Computed values

HISS predicts that substitutional Al on the Si site with added H near the SiO2/4H-SiC{0001} interface (3.2 Å from the SiO2/4H-SiC(0001) Si-face interface (interface 1), on the 4H-SiC side) (remark: one site in one model; shallow levels aren't counted) has a stable charge across the gap of 4H-SiC of 0.00 e.
harmonic transition-state theory on RPBE//rev-vdW-DF2 predicts that MoO2I2* → MoOI2* + O* on Mo(110) precovered with 3.6 C2H5/nm² (surface cell area 1.12 nm²) (remark: the layer rearranges into a higher form than its reference, and a lower one may exist; may be too fast, as any rise to the separated fragments isn't counted) has a log10 of the forward rate constant in s⁻¹ (200 °C) of 6.5, a log10 of the forward rate constant in s⁻¹ (300 °C) of 7.6, a log10 of the forward rate constant in s⁻¹ (400 °C) of 8.3 and a log10 of the reaction probability per collision from the gas (300 °C, if the layer doesn't block it) of 0.0.
r2SCAN + transition-state theory predicts that interstitial O in a non-crystalline In-Ga-Zn mixed oxide (In:Ga:Zn = 4:1:1 by moles of metal) (average over sites) (remark: a learned potential made the glass; not checked against measurements; it may sooner change its charge at most sites; a lower hop is often missed) has a log10 of the lowest-barrier hop's rate per second (charge -2, the spare oxide ion moves on, at 100 °C) of 1.4, a log10 of the lowest-barrier hop's rate per second (charge -2, the spare oxide ion moves on, at 250 °C) of 4.8 and a log10 of the lowest-barrier hop's rate per second (charge -2, the spare oxide ion moves on, at 400 °C) of 6.7.
r²SCAN predicts that a free-standing 1.13 nm thick (10-11) film of NbSi2 (space group P6222) (29 atomic layers, both faces Si-terminated and cut 0.67 Å above the next Si layer) (remark: partly reconstructed from the ideal cut) has a relaxed interlayer spacing (layers 1 and 2 from the top, negative as they have swapped) of -0.440 Å, a relaxed interlayer spacing (layers 2 and 3 from the top) of 1.086 Å and a relaxed interlayer spacing (layers 3 and 4 from the top) of 0.436 Å.
DD-RSH-CAM predicts that W_Pb in tetragonal lead titanium oxide (space group P4mm) has a zero phonon line (hole capture at charge +2) of 1.96 eV, a relaxation energy (hole capture at charge +2) of 1.04 eV, a mean phonon energy (hole capture at charge +2) of 70 meV, a classical barrier to nonradiative capture (hole capture at charge +2) of 0.20 eV, an emission peak if radiative (hole capture at charge +2) of 0.92 eV and an emission width at 300 K (hole capture at charge +2) of 0.68 eV.
HISS + one-dimensional multiphonon theory with HSE06 coupling gives Re_Cd in cadmium telluride (CdTe) (overall spin moment 1 μB when the defect charge is +2, 0 μB when it is +1) (remark: other routes probably dominate; such values missed their lab check badly, and real capture can be far faster) a direct multiphonon capture cross-section at 300 K (hole capture at charge +1) of 9.6e-22 cm².
RPBE on r2SCAN geometries predicts that the Mo PKA in molybdenum(IV) sulfide (MoS2) (2H stacking, CN = 6 (S), 150-atom cell, 0 K, cell parameters from r2SCAN+rVV10, launched in the [-0.32 1 -0.68 -0.47] direction, 16° off the nearest bond, miss distance 0.7 Å from the S atom 2.3 Å in front, one MD trajectory, 22.6 eV PKA) (remark: not checked against measurements) has a potential energy over the perfect crystal's (at the trajectory's highest frame) of 18.19 eV.
r2SCAN+rVV10 predicts that HBr/m-HfO2(-111) at a coverage of 5.3 HBr per nm², starting from the clean surface (1.31 nm² surface cell) (remark: a rebuilt layer, which a real surface needn't reach) has a number of broken back bonds in the cell of 6.
r²SCAN predicts that Cu_Zr in HZO (HfZrO4) (space group Cmmm) (remark: the spin is unsure) has a unpaired electrons (charge +3) of 0.0, a unpaired electrons (charge +2) of 1, a unpaired electrons (charge -1) of 2, a unpaired electrons (charge -2) of 1, a unpaired electrons (charge -3) of 0.0 and a local moment on the Cu atom (charge +2, in its PAW sphere) of 0.63 μB.
GGA-PBEsol predicts that the band of the Si-O stretch of OH bonded to Si (mixed with the bend of OH bonded to Si; motion of the slab's own bonds; the lower in wavenumber of 2 such; 2 modes per cell) at the reacting site after the step O-H* + MoOCl4 → O-MoOCl3* + HCl on α-cristobalite SiO2(101) with 4.9 single silanols per nm² (1.6 nm² cell) (remark: such values missed their lab check in r2SCAN+rVV10; the product may have lower forms; less sure, as it couples to atoms that were held) has a harmonic wavenumber (intensity-weighted mean) of 863 cm-1.
PBEsol on r2SCAN geometries predicts that one impact of a neutral 50 eV Ar atom on initially bare TiN(100), after adding 8.4 Cl per nm² (incident along the normal, aimed at a point 0.1 Å from the highest atom, which is Cl, on a line that passes 0.10 Å from Cl 2.2 Å above the top and 0.10 Å from Ti at the top, slab at 0 K) (remark: not checked against measurements; an atom too slow to escape was removed all the same; one trajectory, not a mean) has a lasting energy change (of the relaxed slab and whatever left it, at rest, over the untouched slab and the free projectile) of 2.96 eV.
PBEsol on r2SCAN+rVV10 geometries predicts that the short-circuited Ir/PbTiO3/Ir heterostructure (tetragonal P4mm film, all layers (001)-oriented) (16 cation planes thick, ending in TiO2 below and PbO above, fcc Ir strained to fit the film, abrupt single-domain model, at the top electrode) (remark: the same calculation in r2SCAN+rVV10 missed its lab check; carriers spilled into the film in r2SCAN+rVV10, so barriers and fields reflect a pinned band edge, not the interface; includes any change in the interface's bonding) has a change in the electron barrier on polarization switching (pointing away from the electrode minus toward it) of -0.21 eV.